DFT results

With DFT (r2SCAN), we obtain for Au2GaSi2 (C2/m) a volume per atom of 19 Å³ per atom.